Formula	Space group	Functional	Reflectivity for light of wavelength 450 nm [%]	Reflectivity for light of wavelength 550 nm [%]	Reflectivity for light of wavelength 633 nm [%]	Reflectivity for light of wavelength 650 nm [%]
orthorhombic Mg3Rh5Si6	No. 59	r²SCAN	47	49	55	56
AcNiZn	P-6m2	r²SCAN	67	62	66	66
orthorhombic La2Ni5Zn5	No. 47	r²SCAN	49	50	56	58
tetragonal Na2Ca2Ta3O10	No. 139	r²SCAN	8	7	4	4
cubic Ti2MnCo	No. 225	r²SCAN	61	56	56	56
ZrNbIn2	P4/mmm	r²SCAN	44	45	49	49
hexagonal Sc3Ni2In3	No. 189	r²SCAN	50	54	51	53
monoclinic Pd4Pt5Ag2	No. 12	r²SCAN	65	69	72	72
hexagonal zirconium ditelluride	No. 186	r²SCAN+rVV10	25	29	47	49
hexagonal BaAg4Al6	No. 187	r²SCAN	62	62	68	69
orthorhombic HfNbB4	No. 71	r²SCAN	43	52	59	61
cubic MgZrNiPt	No. 216	r²SCAN	45	39	44	46
cubic MoCr4Al	No. 216	r²SCAN	63	63	61	63
hexagonal Ti5Si3C	No. 193	r²SCAN	47	52	50	50
tetragonal Ba2ZnGa4Si3	No. 115	r²SCAN	57	59	60	60
FeRh4CuIn2	P4/mmm	r²SCAN	57	59	59	59